{"compound": "nitrogen impurity occupying the oxygen site at a head-to-tail 90° domain wall parallel to (101) in the tetragonal phase of PbTiO3", "system": "q = -1, defect site (0.5, 0.5, 0) in the nonpolar parent cell, 89 Å² of wall per defect", "method": "r2SCAN+rVV10", "shortest bond of N (at its best place at the wall) [Å]": 1.79, "Bader charge of N (at its best place at the wall) [e]": -1.47, "shortest bond of N (in its preferred domain) [Å]": 1.92, "Bader charge of N (in its preferred domain) [e]": -1.50}